Computed values

cesium indium bromide (CsIn₅Br₆) (C2/m) / r²SCAN+rVV10 / density of states effective mass for electrons: 0.44 m_0 / effective density of states at the conduction band edge at 300 K: 7.3e+18 cm^-3 / energy difference between the first and second conduction bands: 0.37 eV / mh: 0.61 m_0 / valence band DOS mass: 0.74 m_0 / VB effective density of states at 300 K: 1.6e+19 cm^-3
cesium silver palladium bromide (Cs₂Ag₂PdBr₆) (C2/m) / r²SCAN+rVV10 / density of states effective mass for electrons: 9.1 m_0 / effective density of states at the conduction band edge at 300 K: 6.9e+20 cm^-3 / energy difference between the first and second conduction bands: 2.11 eV / mh: 1.5 m_0 / valence band DOS mass: 1.7 m_0 / VB effective density of states at 300 K: 5.8e+19 cm^-3
manganese niobium oxide (MnNb₃O₆) (C2/m) / r²SCAN+U / density of states effective mass for electrons: 3.3 m_0 / effective density of states at the conduction band edge at 300 K: 1.5e+20 cm^-3 / separation between the lowest conduction band and the next one of the same spin: 0.03 eV / mh: 2.8 m_0 / valence band DOS mass: 4.5 m_0 / VB effective density of states at 300 K: 2.4e+20 cm^-3
cesium silver protactinium selenide (Cs₂Ag₂PaSe₄) (C2/m) / r²SCAN+rVV10 / density of states effective mass for electrons: 5.5 m_0 / effective density of states at the conduction band edge at 300 K: 3.2e+20 cm^-3 / separation between the lowest conduction band and the next one of the same spin: 0.11 eV / valence band DOS mass: 21 m_0 / VB effective density of states at 300 K: 2.4e+21 cm^-3 / ΔE to next VB (same spin): 0.83 eV
zirconium platinum arsenide (Zr₃Pt₃As₄) (I4̄3d) / r2SCAN / density of states effective mass for electrons: 4.0 m_0 / effective density of states at the conduction band edge at 300 K: 2e+20 cm^-3 / energy difference between the first and second conduction bands: 0.00 eV / mh: 1.3 m_0 / valence band DOS mass: 8.1 m_0 / VB effective density of states at 300 K: 5.8e+20 cm^-3
Li₅AtCl₄ (P3m1) / r2SCAN / density of states effective mass for electrons: 0.73 m_0 / effective density of states at the conduction band edge at 300 K: 1.6e+19 cm^-3 / energy difference between the first and second conduction bands: 0.40 eV / mh: 0.98 m_0 / valence band DOS mass: 1.4 m_0 / VB effective density of states at 300 K: 4.3e+19 cm^-3
CsSr₄B₃O₉ (Ama2) / r2SCAN / density of states effective mass for electrons: 2.9 m_0 / effective density of states at the conduction band edge at 300 K: 1.2e+20 cm^-3 / energy difference between the first and second conduction bands: 0.11 eV / mh: 8.9 m_0 / valence band DOS mass: 8.5 m_0 / VB effective density of states at 300 K: 6.2e+20 cm^-3
Na₄BrO₁₂Cl₃ (R3) / r2SCAN / density of states effective mass for electrons: 22 m_0 / effective density of states at the conduction band edge at 300 K: 2.7e+21 cm^-3 / energy difference between the first and second conduction bands: 0.00 eV / mh: 10 m_0 / valence band DOS mass: 20 m_0 / VB effective density of states at 300 K: 2.2e+21 cm^-3